When zirconium tantalum carbide (ZrTaC2) in R-3m (+1.2% shear, axes [0001] and [1-100]) is calculated with DFT-PBE, the density of states within about 0.2 eV of the Fermi level is 0.293 states/eV per atom, the mean Fermi velocity is 7.136 10⁵ m/s, the energy relative to the unstrained cell is 1.243 meV/atom and the shear stress is 2.722 GPa.
When hafnium titanium silicide (HfTi2Si2) in I4/mmm (in the HfNi2Si2 lattice) is calculated with DFT-PBE, the density of states within about 0.2 eV of the Fermi level is 0.629 states/eV per atom.
We ran DFT-PBEsol on a nanosheet of vanadium iron bromide (VFeBr6) (ε_biax = -1.6% in plane) (remark: not the ground state) and found that its density of states within about 0.2 eV of the Fermi level is 1.471 states/eV per atom, its spin polarisation near the Fermi level is 12.04 %, its largest spin moment on one atom is 3.548 μB, its energy relative to the unstrained cell is 2.205 meV/atom and its mean in-plane stress, positive in tension is -0.574 N/m.
When GeSi3W2 in Amm2 (uniaxially strained by +2% along [100]) is calculated with AM05 (remark: doubtful: the k-mesh, or the interpolation on it, may be too coarse), the density of states within about 0.2 eV of the Fermi level is 0.124 states/eV per atom.
We ran DFT-PBEsol on C3HfNZr3 in R3m and found that its density of states within about 0.2 eV of the Fermi level is 0.159 states/eV per atom.
When yttrium aluminum silicide (YAl2Si2) in P-3m1 is calculated with DFT-r2SCAN, the density of states within about 0.2 eV of the Fermi level is 0.306 states/eV per atom.
We ran DFT-PBEsol on AuCu3-type In3Y and found that its density of states within about 0.2 eV of the Fermi level is 0.470 states/eV per atom, its Drude plasma energy (mean over directions) is 6.434 eV and its resistivity times mean free path, ρλ (mean over directions) is 10.79 10⁻¹⁶ Ω m².
When rock-salt cadmium telluride is calculated with DFT-r2SCAN, the density of states within about 0.2 eV of the Fermi level is 0.334 states/eV per atom and the mean Fermi velocity is 5.094 10⁵ m/s.
When Ge3Si4Sn3 in Imm2 ((001) biaxial strain, ε_∥ = +1.5%, ε_⊥ = 0) is calculated with DFT-PBEsol, the density of states within about 0.2 eV of the Fermi level is 0.072 states/eV per atom, the energy relative to the unstrained cell is 5.071 meV/atom and the mean in-plane stress, positive in tension is 2.055 GPa.
When Cl2CoCrF2 in Cmmm is calculated with DFT-PBEsol, the density of states within about 0.2 eV of the Fermi level is 0.739 states/eV per atom, the spin polarisation near the Fermi level is 100 % and the largest spin moment on one atom is 3.171 μB.
We ran rSCAN on B20 NiSi in P213 and found that its density of states within about 0.2 eV of the Fermi level is 0.310 states/eV per atom.
We ran SCAN on B2Mo3P2W3 in Amm2 (+1% (001) biaxial strain) and found that its density of states within about 0.2 eV of the Fermi level is 0.512 states/eV per atom.
We ran DFT-PBE on CsCl-type AuZn (at 4 gigapascals) and found that its density of states within about 0.2 eV of the Fermi level is 0.233 states/eV per atom and its mean Fermi velocity is 14.90 10⁵ m/s.
We ran SCAN on intermetallic V3Mn3Sn2 in P-6m2 (-0.8% (0001) biaxial strain) and found that its density of states within about 0.2 eV of the Fermi level is 0.732 states/eV per atom, its spin polarisation near the Fermi level is -19.86 % and its largest spin moment on one atom is 2.084 μB.
When SnMoS4 in P2/m is calculated with DFT (LDA), the density of states within about 0.2 eV of the Fermi level is 0.401 states/eV per atom.
We ran PW91 on V3RuCo2Si3 in Imm2 (-1.2% biaxial strain in the (001) plane) and found that its density of states within about 0.2 eV of the Fermi level is 0.488 states/eV per atom.
We ran DFT-PBE on B2 ScAl in Pm-3m (+2.4% biaxial strain in the (001) plane, other dimensions held) and found that its density of states within about 0.2 eV of the Fermi level is 0.465 states/eV per atom, its mean Fermi velocity is 4.567 10⁵ m/s, its energy relative to the unstrained cell is 10.68 meV/atom and its mean in-plane stress, positive in tension is 3.458 GPa.
We ran vdW-DF-C09 on Ga2Se3 in R-3m and found that its density of states within about 0.2 eV of the Fermi level is 0.188 states/eV per atom.
We ran DFT (LDA) on intermetallic CoPd3Ni2 in C2/m (uniaxially strained by -4.5% along [001]) and found that its density of states within about 0.2 eV of the Fermi level is 1.304 states/eV per atom, its spin polarisation near the Fermi level is -68.05 %, its largest spin moment on one atom is 1.843 μB, its energy relative to the unstrained cell is 21.54 meV/atom and its uniaxial stress, positive in tension is -11.79 GPa.
We ran SCAN on tetragonal As2BaNi2 and found that its density of states within about 0.2 eV of the Fermi level is 0.694 states/eV per atom.
When In4NSb3 in P3m1 is calculated with PBE+D3(BJ), the density of states within about 0.2 eV of the Fermi level is 0.223 states/eV per atom.
We ran DFT (LDA) on intermetallic EuMg2Bi2 in P-3m1 and found that its density of states within about 0.2 eV of the Fermi level is 0.664 states/eV per atom, its spin polarisation near the Fermi level is 97.07 % and its largest spin moment on one atom is 6.824 μB.
We ran DFT-PBE on intermetallic Ag2Pb3 in P-3m1 (in the Ag2Sn3 lattice) and found that its density of states within about 0.2 eV of the Fermi level is 0.422 states/eV per atom.
When intermetallic Ag7In3 in P3m1 (-2.25% (0001) biaxial strain) is calculated with PBE+D3(BJ), the density of states within about 0.2 eV of the Fermi level is 0.319 states/eV per atom and the mean in-plane stress, positive in tension is -3.744 GPa.